Simulation summary

Calculations on ZrCoGe (Pnma) ((001)-plane biaxial strain: +1%) with r2SCAN+SOC yield an average DOS within approximately ±0.4 eV of the Fermi level of 0.671 states/eV per atom.

With HSEsol, we obtain for VSn2TaO8 (Immm) a net spin moment of 0.2 μB/atom.

With HSE06, we obtain for Na2AlCoO4 (P2/m) a calculated band gap E_g of 4.2 eV.

Calculations on C3H5Br5NNb (Pna2_1) with PET-MAD-S 1.6+D3(BJ) (machine-learned potential) yield a compression modulus of 8 GPa.

Calculations on Fe2CuPdTe8 (C2/m) with PBEsol yield an average volume per atom of 23 Å3/atom.

Calculations on Pd2Ge (P6_3/mmc) with r2SCAN-L yield an average DOS within approximately ±0.2 eV of the Fermi level of 0.536 states/eV per atom.

Calculations on KInI3 (R-3) with LDA yield a C33 of 17.32 GPa, a C44 of 5.23 GPa, a Poisson's ratio (Hill) of 0.399, a polycrystalline longitudinal elastic wave velocity v_l of 2.304 km s⁻¹, a polycrystalline shear wave velocity of 0.943 km s⁻¹ and a θ_D from the mean sound velocity of 92.68 K.

With PBEsol, we obtain for La4Zn4Al3In (Pm) (uniaxial strain ∥ [100]: -0.75%) an average DOS within approximately ±0.4 eV of the Fermi level of 0.621 states/eV per atom, an E_strain of 0.313 meV per atom and a longitudinal stress in uniaxial tension (+) or compression (−) of -0.612 GPa.